Computed values

formula; space group; case; functional; result
Nb2GaC MAX phase; P63/mmc; Cd_Ga center, 1 in 8; r2SCAN+D3(BJ); substitution energy 1.1 eV
Ca2Cu3Ge; P63/mmc; neutral Vac_Cu center, 36-atom cell, from the pure elements; PBEsol; energy of formation 0.9 eV